formula & case & theory & remark & net energy change of the relaxed slab plus any departed species at rest, relative to the pristine slab and the free projectile [eV] \\
\hline
uncovered (-111) face of HfO$_{2}$ in the monoclinic phase & one impact of a neutral 50 eV Ar atom, incident at 75° from the normal, on a line that passes 0.52 Å from O at the top and 1.84 Å from Hf 0.9 Å below the top, slab at 0 K & PBEsol on r2SCAN geometries & not checked against measurements; one trajectory, not a mean; too near zero to tell its sign & -0.02 \\
F-terminated Si(100)-(2×1) (one F per dimer atom) & one impact of a neutral 50 eV Ar atom, incident at 55° from the normal, on a line that passes 1.84 Å from F 1.5 Å above the top and 1.23 Å from F 1.5 Å above the top, slab at 0 K & DFT-r2SCAN & not checked against measurements; one trajectory, not a mean & 9.38 \\